Calculated properties

Formula, System, Functional, Remark, Result
F⁻-induced Ge-Ge bond breaking in Ge(OH)F2-GeH3 (a germanium cluster model) in water, "with 3 extra explicit water molecules and 1 M etchant, via an associative route", ωB97M-V/C-PCM//B3LYP-D4, "this method missed its lab check; B3LYP-D4 and ωB97M-V disagree, so the saddle may be misplaced; ωB97M-V's barriers for Ge and SiGe are far above those from measured etch rates", largest free energy barrier at 25 °C measured from the reactants or any preceding minimum 135.0 kJ mol⁻¹; decadic logarithm of the Eyring–Polanyi rate per bond in s⁻¹ at 25 °C with etchant at 1 mol dm⁻³ -10.9
the aqueous cleavage of the Si-N bond of Si(CH3)(NH2)2-NHSiH3 (a cluster model of SiCN) by H2F3⁻, "3 further explicit waters, etchant at 1 mol/L, an alternative to the lowest path found, associative path", LC-ωPBE-D3(BJ)/SMD//B3LYP-D4, "this method missed its lab check; rough, as a constrained structure stands in for a saddle; ωB97M-V's Si-N barriers are far below those from measured etch rates", largest free energy barrier at 25 °C measured from the reactants or any preceding minimum 40.4 kJ mol⁻¹
the aqueous cleavage of the Hf-N bond of Hf(NH2)3-NHHf(NH2)3 (a cluster model of a nitrogen-rich nitride of Hf) by F⁻, "3 further explicit waters, etchant at 1 mol/L, a path on which the metal first binds the new group", r2SCAN-D4/SMD//B3LYP-D4, "this method missed its lab check; another path, with a much lower barrier, may be taken instead; the metal has fewer neighbors than in many solids, so may react far more easily than its film; the metal may hold too few waters; ωB97M-V's barriers on metals are below measured ones; forms with a further bridge, which can be much lower, were left out", largest free energy barrier at 25 °C measured from the reactants or any preceding minimum 50.6 kJ mol⁻¹; decadic logarithm of the Eyring–Polanyi rate per bond in s⁻¹ at 25 °C with etchant at 1 mol dm⁻³ 3.9
the aqueous cleavage of the Ge-O bond of Ge(OH)3-OGe(OH)3 (a cluster model of GeO2) by HF, "no further explicit waters, etchant at 1 mol/L, an alternative to the lowest path found, associative path", r2SCAN-D4/SMD//B3LYP-D4, this method missed its lab check, largest free energy barrier at 25 °C measured from the reactants or any preceding minimum 77.4 kJ mol⁻¹
the aqueous cleavage of the Si-H bond of SiH2(NH2)-H (a cluster model of hydrogen-rich nitride or polysilazane) by HF, "3 further explicit waters, etchant at 1 mol/L, associative path", ωB97M-V/C-PCM//B3LYP-D4, "this method missed its lab check; probably overstates the barrier, as another protonated group would leave first", largest free energy barrier at 25 °C measured from the reactants or any preceding minimum 108.8 kJ mol⁻¹; decadic logarithm of the Eyring–Polanyi rate per bond in s⁻¹ at 25 °C with etchant at 1 mol dm⁻³ -6.3
"aqueous-phase rupture of the Si–O linkage in Si(OH)3-OGe(OH)3, a cluster mimicking the oxide on SiGe, by H3PO4 in the presence of H3O⁺", "3 extra explicit water molecules, etchant 1 M with components pre-complexed, second non-lowest alternative, associative route", PBE0-D3(BJ)/SMD//B3LYP-D4, this method missed its lab check, largest free energy barrier at 25 °C measured from the reactants or any preceding minimum 58.6 kJ mol⁻¹
water-phase oxidation of Si-Si in the silicon model cluster SiH2F-SiH3 by peroxyacetic acid with HF, "extra explicit H2O: 3, etchant: 1 M and preassociated, oxidation: multistep", ωB97M-V/SMD//B3LYP-D4, this method missed its lab check, largest free energy barrier at 25 °C measured from the reactants or any preceding minimum 78.8 kJ mol⁻¹; log10 of the per-bond transition state theory rate in s⁻¹ at 25 °C with 1 M preformed etchant complex -1.0
acid hydrolysis of the Si–F bond in Si(SiH3)3–F (a cluster model of halogen-etched silicon) by H3O⁺ in aqueous solution, "2 extra explicit H2O, [etchant] = 1 M, direct route, no adduct", PBE0-D3(BJ)/SMD//B3LYP-D4, "this method missed its lab check; probably too high, as the hydronium must stay beside the bond", largest free energy barrier at 25 °C measured from the reactants or any preceding minimum 81.1 kJ mol⁻¹; decadic logarithm of the Eyring–Polanyi rate per bond in s⁻¹ at 25 °C with etchant at 1 mol dm⁻³ -1.4
"SiH(SiH3)2-SiH3 + HO2⁻ reaction in water (Si–Si bond oxidation, silicon cluster model)", "microsolvated with 1 extra H2O, 1 mol·L⁻¹ etchant, oxidation in several steps", DLPNO-CCSD(T)/CBS//B3LYP-D4 plus ωB97M-V/SMD solvation, this method missed its lab check; with so few waters the barrier may be far off, largest free energy barrier at 25 °C measured from the reactants or any preceding minimum 33.3 kJ mol⁻¹; decadic logarithm of the Eyring–Polanyi rate per bond in s⁻¹ at 25 °C with etchant at 1 mol dm⁻³ 7.0
the aqueous cleavage of the Si-N bond of Si(NH2)(OH)2-N(SiH3)2 (a cluster model of silicon nitride) by HF with H3PO4, "3 further explicit waters, etchant at 1 mol/L, its parts already together, associative path", PBE0-D3(BJ)/SMD//B3LYP-D4, "this method missed its lab check; probably overstates the barrier, as another protonated group would leave first; ωB97M-V's Si-N barriers are far below those from measured etch rates", largest free energy barrier at 25 °C measured from the reactants or any preceding minimum 24.6 kJ mol⁻¹; log10 of the per-bond transition state theory rate in s⁻¹ at 25 °C with 1 M preformed etchant complex 8.5
wet-etch step in which aqueous OH⁻ breaks the Al-O bond of the Al2O3 cluster model AlCl2(H2O)-OAl(OH)2(H2O), "microsolvated by 3 additional H2O, c(etchant) = 1 mol/L, bond hydrolysis", ωB97M-V/SMD//B3LYP-D4, "this method missed its lab check; the metal has fewer neighbors than in many solids, so may react far more easily than its film; the metal may hold too few waters; ωB97M-V's barriers on metals are below measured ones; forms with a further bridge, which can be much lower, were left out", largest free energy barrier at 25 °C measured from the reactants or any preceding minimum 29.9 kJ mol⁻¹; decadic logarithm of the Eyring–Polanyi rate per bond in s⁻¹ at 25 °C with etchant at 1 mol dm⁻³ 7.6
the aqueous cleavage of the Ti-O bond of Ti(OH)3-OTi(OH)3 (a cluster model of TiO2) by HF, "3 further explicit waters, etchant at 1 mol/L, a path on which the metal first binds the new group", PBE0-D3(BJ)/SMD//B3LYP-D4, "this method missed its lab check; the metal has fewer neighbors than in many solids, so may react far more easily than its film; the metal may hold too few waters; ωB97M-V's barriers on metals are below measured ones; forms with a further bridge, which can be much lower, were left out", largest free energy barrier at 25 °C measured from the reactants or any preceding minimum 53.2 kJ mol⁻¹; decadic logarithm of the Eyring–Polanyi rate per bond in s⁻¹ at 25 °C with etchant at 1 mol dm⁻³ 3.5